[HSE06] orthorhombic Ca2VO3 (calcium vanadium oxide) [Immm, orthorhombic], Cl-on-O substitution (Cl_O) (site 1 of 2), 1 in 24: substitution energy = 5.22 eV